Simulation summary

Formula & Case & Functional & Remark & (0/-1) thermodynamic transition level below the conduction band edge [eV] & (-1/-2) thermodynamic transition level below the conduction band edge [eV] & (0/-1) thermodynamic transition level above the valence band edge [eV] & (-1/-2) thermodynamic transition level above the valence band edge [eV] \\
\hline
oxygen interstitial in low-density a-InGaZnO₄ with a density of 5.24 g cm⁻³ & at a site where it rests at charge 0 as a peroxide ion, with O bonded to In at 2.15 Å, In at 2.43 Å, and O bonded to In at 2.15 Å, In at 2.23 Å & HSE06 & a learned potential made the glass; not checked against measurements, and a related check on crystals missed; a single hole may be bound too weakly; one site in one model; includes a lasting rearrangement of the glass & 0.66 & 1.56 & 1.93 & 1.03 \\